## Mg2SeTe in P3m1, (11-20) surface, 6.6 Å film
hybrid DFT (HSE06) results
mean distance to the closest neighbouring atom: 2.578 angstrom
extent of the slab's atomic coordinates along the surface normal: 4.938 angstrom
separation of the closest pair of atoms: 2.490 angstrom

## TaWMo4 in Cmmm, (100) surface, 6.7 Å film
DFT (r2SCAN) results
mean distance to the closest neighbouring atom: 2.690 angstrom
extent of the slab's atomic coordinates along the surface normal: 4.469 angstrom
separation of the closest pair of atoms: 2.649 angstrom

## anti-rutile dititanium nitride (110), 10.4-Å-thick slab
DFT (r2SCAN) results
mean distance to the closest neighbouring atom: 2.042 angstrom
extent of the slab's atomic coordinates along the surface normal: 9.537 angstrom
separation of the closest pair of atoms: 1.987 angstrom

## Zn2Co3Nb2 (0001) in R-3m, 6.3-Å-thick slab
DFT (PBEsol) results
mean distance to the closest neighbouring atom: 2.461 angstrom
extent of the slab's atomic coordinates along the surface normal: 4.972 angstrom
separation of the closest pair of atoms: 2.443 angstrom

## GaZnAu2Sr (100) in I-4m2, 8.6-Å-thick slab
DFT (r2SCAN) results
mean distance to the closest neighbouring atom: 2.722 angstrom
extent of the slab's atomic coordinates along the surface normal: 6.536 angstrom
separation of the closest pair of atoms: 2.567 angstrom

## MoWSSe3 in P2_1/m, free-standing 2D crystal, 1L
HSE06+D3 results
mean distance to the closest neighbouring atom: 2.447 angstrom
geometric thickness (center to center of the outermost atoms): 3.367 angstrom
cell parameter a: 3.237 angstrom
lattice parameter b: 5.600 angstrom

## Li2SrAg2P2 in R-3m, (10-11) surface, 7.4 Å film
DFT (r2SCAN) results
mean distance to the closest neighbouring atom: 2.577 angstrom
extent of the slab's atomic coordinates along the surface normal: 6.489 angstrom
separation of the closest pair of atoms: 2.443 angstrom

## GeSb2Se4 in R3m, sheet, 1 layer
r2SCAN+rVV10 results
mean distance to the closest neighbouring atom: 2.763 angstrom
geometric thickness (center to center of the outermost atoms): 10.50 angstrom
cell parameter a: 3.964 angstrom

## BaSrZnAl in R3m, (11-20) surface, 6.7 Å film
DFT (r2SCAN) results
mean distance to the closest neighbouring atom: 2.937 angstrom
extent of the slab's atomic coordinates along the surface normal: 4.902 angstrom
separation of the closest pair of atoms: 2.501 angstrom

## NaSO2 (001) in P2/c, 5.8-Å-thick slab
DFT (PBEsol) results
mean distance to the closest neighbouring atom: 1.708 angstrom
extent of the slab's atomic coordinates along the surface normal: 3.611 angstrom
separation of the closest pair of atoms: 1.522 angstrom

## Rh4Cr3Mo (100) in I4/mmm, 9.3-Å-thick slab
DFT (PBEsol) results
remark: not the ground state; doubtful
mean distance to the closest neighbouring atom: 2.568 angstrom
extent of the slab's atomic coordinates along the surface normal: 7.544 angstrom
separation of the closest pair of atoms: 2.509 angstrom

## MnCoGe in Pnma, (010) surface, 3.7 Å film
DFT (r2SCAN) results
mean distance to the closest neighbouring atom: 2.525 angstrom
extent of the slab's atomic coordinates along the surface normal: 2.415 angstrom
separation of the closest pair of atoms: 2.522 angstrom

## Sc2STe2 in Cm, free-standing 2D crystal, 2-layer-thick film
r2SCAN+D3(BJ) results
mean distance to the closest neighbouring atom: 2.711 angstrom
geometric thickness (center to center of the outermost atoms): 17.17 angstrom
mean interlayer spacing ⟨d⟩: 9.915 angstrom

## In5Cu2Sr (001) in C2/m, 4.0-Å-thick slab
DFT (r2SCAN) results
mean distance to the closest neighbouring atom: 2.696 angstrom
extent of the slab's atomic coordinates along the surface normal: 2.705 angstrom
separation of the closest pair of atoms: 2.586 angstrom

## NiCuTe, (001) film, about 12 Å thick (on the ordered crystal's own axes), with Mn for the outermost Cu
DFT (PBEsol) results
mean distance to the closest neighbouring atom: 2.553 angstrom
geometric thickness (center to center of the outermost atoms): 9.439 angstrom
substituent–host nearest-neighbor distance in the film: 2.505 angstrom

## SrScPt2Zn in I-4m2, (100) surface, 8.3 Å film
DFT (r2SCAN) results
mean distance to the closest neighbouring atom: 2.688 angstrom
extent of the slab's atomic coordinates along the surface normal: 6.377 angstrom
separation of the closest pair of atoms: 2.516 angstrom

## In3Ag8 (100) in C2/m, 13.5-Å-thick slab
DFT (r2SCAN) results
mean distance to the closest neighbouring atom: 2.877 angstrom
extent of the slab's atomic coordinates along the surface normal: 12.73 angstrom
separation of the closest pair of atoms: 2.780 angstrom

## LaMg5Ba4 (110) in P4/mmm, 11.8-Å-thick slab
DFT (r2SCAN) results
mean distance to the closest neighbouring atom: 3.523 angstrom
extent of the slab's atomic coordinates along the surface normal: 9.641 angstrom
separation of the closest pair of atoms: 3.259 angstrom

## YPd5Al2 in I4/mmm, (100) surface, 8.2 Å film
DFT (r2SCAN) results
mean distance to the closest neighbouring atom: 2.589 angstrom
extent of the slab's atomic coordinates along the surface normal: 6.405 angstrom
separation of the closest pair of atoms: 2.477 angstrom

## Pt2VS3Se3 in Cm, free-standing 2D crystal, 2-layer-thick film
r2SCAN+D3(BJ) results
mean distance to the closest neighbouring atom: 2.388 angstrom
geometric thickness (center to center of the outermost atoms): 8.781 angstrom
mean interlayer spacing ⟨d⟩: 5.659 angstrom

## CoHf2N2 (001) in I4/mmm, 5.8-Å-thick slab
DFT (PBEsol) results
mean distance to the closest neighbouring atom: 2.076 angstrom
extent of the slab's atomic coordinates along the surface normal: 3.935 angstrom
separation of the closest pair of atoms: 1.968 angstrom

## NbNiGe2 (101) in P4/nmm, 10.1-Å-thick slab
DFT (PBEsol) results
mean distance to the closest neighbouring atom: 2.476 angstrom
extent of the slab's atomic coordinates along the surface normal: 9.558 angstrom
separation of the closest pair of atoms: 2.276 angstrom

## PbMgF6 (11-20) in R-3, 10.6-Å-thick slab
DFT (r2SCAN) results
mean distance to the closest neighbouring atom: 1.992 angstrom
extent of the slab's atomic coordinates along the surface normal: 10.16 angstrom
separation of the closest pair of atoms: 1.913 angstrom

## RhW (100) in Pmma, 8.8-Å-thick slab
DFT (r2SCAN) results
mean distance to the closest neighbouring atom: 2.609 angstrom
extent of the slab's atomic coordinates along the surface normal: 6.639 angstrom
separation of the closest pair of atoms: 2.585 angstrom

## Zn2CoMn (100) in I4/mmm, 5.5-Å-thick slab
DFT (r2SCAN) results
mean distance to the closest neighbouring atom: 2.546 angstrom
extent of the slab's atomic coordinates along the surface normal: 3.757 angstrom
separation of the closest pair of atoms: 2.494 angstrom

## Mg5Au3 in I4/mcm, (101) surface, 11.9 Å film
DFT (r2SCAN) results
mean distance to the closest neighbouring atom: 2.722 angstrom
extent of the slab's atomic coordinates along the surface normal: 11.08 angstrom
separation of the closest pair of atoms: 2.611 angstrom

## RhLaP (110) in I4_1md, 7.2-Å-thick slab
DFT (r2SCAN) results
mean distance to the closest neighbouring atom: 2.536 angstrom
extent of the slab's atomic coordinates along the surface normal: 5.723 angstrom
separation of the closest pair of atoms: 2.274 angstrom

## RhLaMgGe2 (100) in I-4m2, 8.3-Å-thick slab
DFT (r2SCAN) results
mean distance to the closest neighbouring atom: 2.624 angstrom
extent of the slab's atomic coordinates along the surface normal: 6.510 angstrom
separation of the closest pair of atoms: 2.461 angstrom

## Ag3CaSr2 (10-10) in P-3m1, 9.3-Å-thick slab
DFT (r2SCAN) results
mean distance to the closest neighbouring atom: 3.088 angstrom
extent of the slab's atomic coordinates along the surface normal: 8.588 angstrom
separation of the closest pair of atoms: 2.987 angstrom

## AlPt2Ti, (110)-oriented slab, ca. 8 Å thick, outermost aluminum exchanged for gallium
DFT (PBEsol) results
mean distance to the closest neighbouring atom: 2.616 angstrom
geometric thickness (center to center of the outermost atoms): 6.736 angstrom
substituent–host nearest-neighbor distance in the film: 2.616 angstrom

## AgRu5Y6, (001)-oriented slab, thickness ≈ 7 Å, indexed as {110} in the underlying cubic cell, Fe substituted for the outermost Ru
DFT (PBEsol) results
mean distance to the closest neighbouring atom: 2.835 angstrom
geometric thickness (center to center of the outermost atoms): 4.978 angstrom
substituent–host nearest-neighbor distance in the film: 2.713 angstrom

## NbV4Fe5 in P4/mmm, (110) surface, 7.9 Å film
DFT (PBEsol) results
mean distance to the closest neighbouring atom: 2.348 angstrom
extent of the slab's atomic coordinates along the surface normal: 6.163 angstrom
separation of the closest pair of atoms: 2.210 angstrom